Calculated properties

CH$_{3}$N(CH$_{2}$)NH$_{2}$* on Ir(111); r2SCAN+rVV10//rev-vdW-DF2 (remark: the same calculation in rev-vdW-DF2 missed its lab check); reaction energy to form it from the gases CH$_{4}$, NH$_{3}$ and H$_{2}$ 1.66 eV
gas-phase dissociative electron attachment e⁻ + InMe3(NCMe) → InMe2(NCMe)⁻ (as loosely held pieces) + CH3, NCMe: acetonitrile; B2GP-PLYP-D3(BJ)//ωB97X-D3(BJ) (remark: not checked against measurements); E$_{th}$ (thermochemical, 0 K) 1.47 eV
the hcp Ru(0001) / D022 Al3Ta(112) junction, listed from the bottom up, matched at 13:3 surface cells, strained by up to 2%, each crystal's close-packed rows turned from the last one's by 21°; r²SCAN (remark: this method missed its lab check; an idealized interface); W$_{ad}$ of the Ru/Al$_{3}$Ta interface with Ru below 4.13 J m-2
a free-standing (0001) film of 6 cation layers cut from wurtzite (P63mc) AlN, bare; r2SCAN+rVV10 (remark: not checked against measurements; it may have no barrier to the lower form; only metastable); avg. N bond length (N CN = 4, positive polar face) 1.89 Å; mean QTAIM charge of N with 4 nearest-neighbour cations at the polarisation's positive face -2.55 e
chd adsorbed on Mo/N-terminated β-Mo2N(001), chd: 1,3-cyclohexadiene; detailed balance with unit sticking on r2SCAN+rVV10//rev-vdW-DF2 (remark: the same calculation in rev-vdW-DF2 missed its lab check on binding energies); common logarithm of the desorption rate coefficient k$_{des}$ in s⁻¹ at 200 °C -13.6; common logarithm of the desorption rate coefficient k$_{des}$ in s⁻¹ at 300 °C -8.0; common logarithm of the desorption rate coefficient k$_{des}$ in s⁻¹ at 400 °C -4.1
bare Au(111), ordered monolayer of the thiol C4H10S (R-SH → RS* + ½ H2, R = butyl); BEEF-vdW on rev-vdW-DF2 geometries (remark: this kind of calculation missed its lab check; without the metal adatoms that real thiolates bind; without the herringbone reconstruction); most stable coverage by energy per molecule (among 3.92, 4.58 and 5.49) 3.92 molecules/nm²
cubic W (wolfram) (Im$\bar{3}$m), Co_W at the 1/2⟨111⟩ edge dislocation, Burgers vector 1/2⟨111⟩, line along ⟨112⟩, glide plane (110), one defect per 7.7 Å of line; GGA-PBEsol; d$_{NN}$(Co) at the dislocation core 2.41 Å; Löwdin atomic charge of Co at the dislocation core 0.38 e; distance of the lowest-energy site from the dislocation core centre 1.1 Å; excess Voronoi volume of the lowest-energy site, evaluated in the undecorated dislocation core -2.8 %
CCCC(ads) → 2 C2(ads) on RhAl(110) with Al/Rh termination; harmonic transition-state theory on r2SCAN+rVV10//rev-vdW-DF2 (remark: the same calculation in rev-vdW-DF2 missed its lab check on barriers); 200 °C forward rate constant, log10(k/s⁻¹) -0.6; 300 °C forward rate constant, log10(k/s⁻¹) 1.7; 400 °C forward rate constant, log10(k/s⁻¹) 3.4; log10 of the backward rate constant in site⁻¹ s⁻¹ at 300 °C and unit coverages -3.8
wurtzite ZnO with Be on 25% of the cation sites, (0001) film at +3% biaxial strain, one quasi-random Zn36Be12O48 cell; r²SCAN (remark: the same calculation in r2SCAN+rVV10 missed its lab check); ε$_{xx}$^∞ (x ⊥ c) 3.90; extraordinary component of the high-frequency dielectric tensor, E ∥ c 3.92
non-crystalline In–Ga–Zn oxide with [In]:[Ga]:[Zn] = 2:1:3, O atom (neighbours Ga at 1.93 Å (which has 4 O), Zn at 1.97 Å (4 O), Ga at 2.01 Å (5 O), Zn at 2.19 Å (5 O)), defect-free, quenched sample 2; HSE06 ΔSCF on r2SCAN geometries (remark: not checked against measurements; a learned potential made the glass); O 1s chemical shift in binding energy, referenced to the average of all O sites in the defect-free film 0.49 eV
reaction GaH$_{2}$(g) + e⁻ → GaH(g) + H⁻(g); B2GP-PLYP-D3(BJ)//ωB97X-D3(BJ) (remark: not checked against measurements); E$_{th}$ (thermochemical, 0 K) 1.12 eV
β-trisilicon tetranitride (P6$_{3}$/m), Mg dopant on a Si site (Mg$_\text{Si}$), charge -1, Cs symmetry, local vibrational mode: the highest of 3, mostly of atoms other than the defect's Mg; PBEsol at r2SCAN's lattice; harmonic vibrational frequency 1191 cm^-1
tetragonal BaZn$_{2}$Sn$_{2}$ (P4/nmm), r2SCAN structure; PBEsol + Boltzmann transport with a constant relaxation time (remark: the same calculation in r2SCAN missed its lab check on Hall coefficients for a constant mean free path; may not be converged; so anisotropic that a polycrystal's value can lie far from the mean); low-field ordinary Hall constant at 295 K for a field applied along the a direction (positive if hole-like) 2.82 ×10⁻¹⁰ m³/C; 295 K low-field ordinary Hall coefficient (B along c, electrons negative, holes positive) 1.06 ×10⁻¹⁰ m³/C; orientationally averaged weak-field ordinary Hall coefficient at 295 K 2.23 ×10⁻¹⁰ m³/C
amorphous In-Ga-Zn oxide (In:Ga:Zn = 1:2:1), O atom (bonded to 3 Zn; 3.12 Å from the defect) at an O vacancy (charge 0; the missing O was bonded to 1 In, 2 Ga and 1 Zn; nearest metals Ga at 1.6 Å, In at 1.6 Å, Zn at 1.9 Å, Ga at 3.2 Å and Ga at 3.2 Å); r²SCAN (remark: not checked against measurements; a learned potential made the glass; includes a lasting rearrangement of the glass; with the core hole its sign may differ); O 1s binding energy shift in the initial-state approximation, relative to the O mean in the pristine film -0.63 eV; initial-state ΔBE(O 1s) vs. the same atom without the defect 0.09 eV
gaseous Ir(NMe2)3, name: tris(dimethylamido)iridium; binary-encounter-Bethe (BEB) theory on Hartree-Fock orbitals with an ωB97M-V threshold (remark: not checked against measurements; Hartree-Fock's electronic state may differ from DFT's); peak value of the total electron ionisation cross-section Q$_{ion}$ 30.1 Å²; energy of the electron-impact ionisation cross-section maximum 75 eV
isolated Ti⁰–Ta⁰ atom pair, lowest electronic state found, head-on collision, by centre-of-mass energy; scalar-relativistic PBE0 (remark: not checked against measurements; lacks spin-orbit coupling, which matters here); minimum internuclear distance at a collision energy of 1 eV 1.654 Å; minimum internuclear distance at a collision energy of 3 eV 1.588 Å; minimum internuclear distance at a collision energy of 10 eV 1.457 Å; minimum internuclear distance at a collision energy of 30 eV 1.280 Å; minimum internuclear distance at a collision energy of 100 eV 1.049 Å
Be-doped AlN in the planar-constrained layered hexagonal phase (6.25% cation substitution, compensating vacancies at 2.08% of N sites), stress-free, one quasi-random Al45Be3N47 cell; LDA (remark: not checked against measurements); energy above the wurtzite phase 150.9 meV per formula unit
reaction IrCl(CO)(g) + e⁻ → Ir(CO)(g) + Cl⁻(g); CCSD(T)//ωB97X-D3(BJ) (remark: not checked against measurements); E$_{th}$ (thermochemical, 0 K) -0.23 eV
InGaZnO$_{4}$ with an amorphous structure, O atom (neighbours Zn at 1.90 Å (which has 3 O), Zn at 2.00 Å (4 O), In at 2.17 Å (5 O); 2.03 Å from the defect) at an O vacancy (charge +2; the missing O was bonded to 1 In and 3 Zn; nearest metals Zn at 2.2 Å, In at 2.2 Å, Zn at 2.4 Å, Zn at 2.5 Å and Zn at 3.3 Å); r2SCAN with a full core hole (remark: such values missed their lab check; a learned potential made the glass); chemical shift of the O K absorption edge onset vs. the same atom with the defect absent 0.03 eV; O K-edge absorption centroid shift relative to the same atom without the defect -0.75 eV
gaseous nitrosyl fluoride (FNO), F atom (bonded to N), isolated molecule; RPBE ΔSCF on r2SCAN+rVV10 geometries; fluorine 1s ionisation energy referred to the vacuum level and calibrated against one measured line 691.80 eV; F 1s core-electron binding energy shift (ΔCEBE) relative to F bound to H in an isolated HF molecule -2.51 eV
Si (elemental silicon), Al-C pair (Al$_\text{Si}$–C$_\text{i}$), charge 0, spin 1/2, about C2v symmetry, nucleus: C with 2 Si at 1.82 Å and 1 Al at 1.88 Å, part of the defect and with the most spin; HSE; isotropic ¹³C hyperfine coupling constant 56.5 MHz; dipolar ¹³C hyperfine coupling constant T (A∥ = a$_{iso}$ + 2T) 50.5 MHz; net spin within the atom's Voronoi cell 0.593 electrons; site-projected net spin of s character (PAW sphere) 0.018 electrons; p-orbital spin population in the atom's PAW sphere 0.291 electrons
MeNH2 adsorbed on fluorinated α-Al2O3(0001), with 15.3 bridging F per nm², coverage 0.73 per nm², intact; r2SCAN+rVV10; shortest adsorbate-surface N(ads)···Al(surf) contact (non-bonded) 3.04 Å; largest change in C-H bond length on adsorption -0.008 Å; largest change in C-N bond length on adsorption 0.001 Å; largest change in N-H bond length on adsorption 0.001 Å
gas-phase oxidative addition IrCp(CO) + SiH4 → IrH(SiH3)Cp(CO); PW6B95-D3(BJ)//ωB97X-D3(BJ) (remark: the same calculation in ωB97M-V missed its lab check on transition metals' reaction enthalpies; strong spin-orbit coupling is left out); molar reaction enthalpy Δ$_{r}$H at T = 298 K -283.1 kJ mol⁻¹
elementary step CH$_{2}$CH* + * → CH$_{2}$* + CH* on Cu(111); r2SCAN+rVV10//rev-vdW-DF2 (remark: not checked against measurements); reaction energy at infinite separation of the adsorbed species 1.35 eV